First-principles data

formula & space group & method & result \\
\hline
LiLaY$_2$TiO$_7$ & P2$_1$ & HSE06 & calculated direct band gap 4.91 eV; calculated E$_g$ (with SOC) 4.87 eV \\
LiSiBO4 & I-4 & r2SCAN & calculated direct band gap 7.90 eV \\
GeWO$_4$ & C2/m & HSE06 & calculated direct band gap 1.63 eV; density 8.76 g/cm³; energy relative to competing phases 56 meV/atom \\
K$_2$LiAs$_3$O$_9$ & Pn$\bar{3}$ & HSE06 & calculated direct band gap 3.87 eV \\
CoGaNbS$_4$ & Pm & r²SCAN+rVV10 & calculated direct band gap 1.01 eV \\
BaMgSbBr & P4/nmm & HSE06 & calculated direct band gap 1.53 eV; calculated E$_g$ (with SOC) 1.33 eV \\
NaLiS & Pnma & HSE06 & calculated direct band gap 4.41 eV \\
BaMn$_2$N$_2$ & I4/mmm & HSE06 & calculated direct band gap 1.34 eV \\
ZnPtS2 & R-3 & r²SCAN+rVV10 & calculated direct band gap 0.87 eV \\
LaPtNbO6 & P21/c & HSE06 & calculated direct band gap 3.08 eV; density 7.57 g/cm³ \\
Mg$_3$In$_2$Te$_6$ & C2 & HSE06 & calculated direct band gap 1.88 eV \\
W$_3$O$_8$I$_2$ & C2/c & r²SCANh & calculated direct band gap 1.05 eV; calculated E$_g$ (with SOC) 0.83 eV; density 6.47 g/cm³; energy relative to competing phases 10 meV/atom \\
Cr2Se2IBr & Pm & HSE06 & calculated direct band gap 1.87 eV \\
LiMnMoO4F & Cc & HSE06 & calculated direct band gap 3.59 eV; calculated E$_g$ (with SOC) 3.45 eV \\
Na$_2$AgSiO$_4$ & C2/c & HSE06 & calculated direct band gap 2.00 eV \\
Y$_2$SbO$_5$ & P$\bar{1}$ & r²SCAN+rVV10 & calculated direct band gap 2.25 eV \\
ZnSeI4 & I-4 & r2SCAN & calculated direct band gap 1.75 eV \\
RuNbO$_5$ & P2$_1$/c & HSE06+D3 & calculated direct band gap 1.38 eV; density 5.92 g/cm³ \\
orthorhombic ZnSiN$_2$ & Pna2$_1$ & HSE06 & calculated direct band gap 5.17 eV \\
ZnRuF7 & C2/m & r²SCAN+rVV10 & calculated direct band gap 1.69 eV \\
α-MnMoO$_4$ & - & HSE06 & calculated direct band gap 3.36 eV \\
Rb4CuPdS4 & C2/m & HSE06 & calculated direct band gap 2.29 eV \\
GeTaSe4 & P21 & r²SCAN+rVV10 & calculated direct band gap 0.38 eV \\
As2SSeTe & P2_1/c, #14 & HSE06 & calculated direct band gap 1.66 eV; calculated E$_g$ (with SOC) 1.37 eV \\